DFT results

formula & case & method & remark & initial-state ΔBE(O 1s) vs. the O mean in the defect-free film [eV] & O 1s binding energy shift in the initial-state approximation, relative to the same atom without the defect [eV] \\
\hline
amorphous InGaZnO4 of low density (5.24 g/cm³) & O atom (bonded to 1 Ga and 2 Zn; 3.52 Å from the defect) at interstitial H (charge +1; as a hydroxyl; nearest metals Zn at 2.5 Å, In at 2.7 Å, Ga at 3.2 Å, Ga at 3.4 Å and Zn at 3.5 Å) & DFT (r2SCAN) & not checked against measurements; a learned potential made the glass; without the cell's charged background, about 0.2 eV higher per unit of positive charge; with the core hole its sign may differ & 0.60 & 0.55 \\
amorphous mixed oxide of indium, gallium and zinc in the atomic proportions 2:1:1 & O atom (bonded to 2 In, 1 Ga and 1 Zn; 3.34 Å from the defect) at an O vacancy holding one H (charge +1; as H on metal; the missing O was bonded to 2 Ga and 1 Zn; nearest metals Ga at 1.9 Å, Zn at 1.9 Å, Ga at 2.4 Å, Ga at 2.4 Å and Ga at 3.4 Å) & DFT (r2SCAN) & not checked against measurements; a learned potential made the glass; without the cell's charged background, about 0.2 eV higher per unit of positive charge; with the core hole its sign may differ & 0.30 & 0.18 \\